DFT results

1. ZrNiSi2 (Cmcm), Ni-site Cu, site fraction 1/8: LDA density of electronic states g(E) within roughly 0.4 eV on either side of the Fermi level 0.282 states/eV per atom
2. MgTi2Pt2CuZn2 (P-4m2), neutral Zn on the Ti site, cell size N_atoms = 32: BEEF-vdW density of electronic states g(E) within roughly 0.4 eV on either side of the Fermi level 0.572 states/eV per atom
3. Ti3RhCo5Ir3 (P2/m): mBEEF density of electronic states g(E) within roughly 0.4 eV on either side of the Fermi level 0.900 states/eV per atom
4. ScRhAs (Pnma): vdW-DF-C09 density of electronic states g(E) within roughly 0.4 eV on either side of the Fermi level 0.611 states/eV per atom
5. Pt4Ni3Ga (C2/m), neutral Ga vacancy, cell size N_atoms = 32: r2SCAN density of electronic states g(E) within roughly 0.4 eV on either side of the Fermi level 0.842 states/eV per atom, spin polarization ratio near the Fermi energy -53.62 %, M_tot per cell 14.22 μ_B, maximum spin magnetic moment on a single atom 0.977 μ_B
6. HfCoAl (P31m): AM05 density of electronic states g(E) within roughly 0.4 eV on either side of the Fermi level 0.701 states/eV per atom
7. Ti2TaMoS8 (Imm2): rev-vdW-DF2 (remark: doubtful: the average over energy may be far from the value at the Fermi level itself, and can even change the other way) density of electronic states g(E) within roughly 0.4 eV on either side of the Fermi level 0.457 states/eV per atom
8. Sr2Ir3PtGa4 (P-4m2), Ga-site Al (site 1 of 3), site fraction 1/16: BEEF-vdW density of electronic states g(E) within roughly 0.4 eV on either side of the Fermi level 0.381 states/eV per atom
9. YScPd (Pnma), Au substituting for Pd, 1 in 8: HSE06 density of electronic states g(E) within roughly 0.4 eV on either side of the Fermi level 0.822 states/eV per atom
10. YZnSn (P63/mmc), Sn-site Pb, site fraction 1/12: LDA density of electronic states g(E) within roughly 0.4 eV on either side of the Fermi level 0.206 states/eV per atom
11. WZn6 (Fm-3m): LDA (remark: doubtful) density of electronic states g(E) within roughly 0.4 eV on either side of the Fermi level 0.553 states/eV per atom
12. Si4GeSn3 (R3), neutral Si vacancy (next to 1 Ge and 3 Sn), 32-atom cell: SCAN density of electronic states g(E) within roughly 0.4 eV on either side of the Fermi level 0.268 states/eV per atom
13. double perovskite NaLaFeWO6, La-site Ca, site fraction 1/4: HSE06 density of electronic states g(E) within roughly 0.4 eV on either side of the Fermi level 0.004 states/eV per atom, M_tot per cell 17 μ_B, maximum spin magnetic moment on a single atom 4.151 μ_B
14. Mg3Ir2RhIn3 (P-62m), neutral B interstitial defect, cell size N_atoms = 27: r²SCAN+SOC density of electronic states g(E) within roughly 0.4 eV on either side of the Fermi level 0.390 states/eV per atom
15. Ba2Au3Sn4Bi (P-4m2): HISS density of electronic states g(E) within roughly 0.4 eV on either side of the Fermi level 0.299 states/eV per atom
16. Sr2NiSi3 (Pmm2): r2SCAN density of electronic states g(E) within roughly 0.4 eV on either side of the Fermi level 0.384 states/eV per atom
17. Hf4Zr3C3N4 (Cm): PBEsol density of electronic states g(E) within roughly 0.4 eV on either side of the Fermi level 0.242 states/eV per atom
18. Mg6ZnIn2 (P-62m), neutral In vacancy, cell size N_atoms = 27: TM density of electronic states g(E) within roughly 0.4 eV on either side of the Fermi level 0.389 states/eV per atom
19. Cr3N2 (C2/m), N-site O (site 2 of 3), site fraction 1/18: r²SCAN+rVV10 density of electronic states g(E) within roughly 0.4 eV on either side of the Fermi level 0.775 states/eV per atom
20. Nb2GaC MAX phase (P63/mmc), Hf substituting for Nb, 1 in 16: rev-vdW-DF2 density of electronic states g(E) within roughly 0.4 eV on either side of the Fermi level 0.405 states/eV per atom
21. Y6RuIn2 (P31m): HSEsol density of electronic states g(E) within roughly 0.4 eV on either side of the Fermi level 0.906 states/eV per atom
22. beta-WB (Cmcm): GAM density of electronic states g(E) within roughly 0.4 eV on either side of the Fermi level 0.385 states/eV per atom
23. Ti3TaAl8 (Amm2), neutral Ti vacancy (site 1 of 3), cell size N_atoms = 36: HSE06 density of electronic states g(E) within roughly 0.4 eV on either side of the Fermi level 0.296 states/eV per atom
24. SmTlS2 (R-3m), Sm-site La, site fraction 1/7: r2SCAN (remark: doubtful: the cells may be in different spin or electronic states, so their differences needn't come from the stated change) density of electronic states g(E) within roughly 0.4 eV on either side of the Fermi level 0.429 states/eV per atom, spin polarization ratio near the Fermi energy 88.71 %, M_tot per cell 30.12 μ_B, maximum spin magnetic moment on a single atom 4.997 μ_B